Simulation summary

[LDA] Nb3MoCo3 [P6mm, No. 183] (remark: doubtful: it includes the strain energy of another functional's geometry): ΔE_mix vs. P6/mmm Mo4Co3 and P6/mmm Nb4Co3 = -38.30 meV per atom